Computed values

According to r2SCAN with HSE06 band edges, Sb<sub>Ag</sub> in K<sub>2</sub>AgSb<sub>3</sub>O<sub>9</sub> [Pn-3] (at the chemical potential limit most favorable to the defect) (remark: further charges may be stable) has a defect formation energy of the +2 charge state for E<sub>F</sub> at the valence band edge of -1.11 eV and a defect formation energy of the +1 charge state for E<sub>F</sub> at the valence band edge of 0.36 eV. According to DFT (r2SCAN), copper ruthenium oxide (CuRu<sub>2</sub>O<sub>6</sub>) [P4<sub>2</sub>/mnm] has a d<sub>NN</sub>(Ru–O) of 1.93 Å and a d<sub>NN</sub>(Cu–O) of 2.01 Å. At the r2SCAN+rVV10 level, the (100) facet of Ba<sub>2</sub>HfTe<sub>2</sub>S<sub>2</sub> [I4/mmm] (Ba<sub>2</sub>HfTe<sub>2</sub>S<sub>2</sub> termination above Ba<sub>2</sub>HfTe<sub>2</sub>S<sub>2</sub>) shows a computed surface bandgap E<sub>g</sub> of 0.23 eV. At the DFT (r2SCAN) level, B migration by the interstitial mechanism in Cu2O [Pn-3m] (cuprite, charge +1) (remark: The r2SCAN search in the smaller supercell gave a path whose top lies 0.4 eV above this path's highest saddle in that same cell; At the lowest form or the saddle a carrier is only weakly bound, and spreads over much of the supercell; The lowest form's or the saddle's largest moves, in the smaller cell and then in HSE06, add up to over 0.8 Å, so HSE06's value is less sure) shows an energy barrier for three-dimensional migration of 1.25 eV.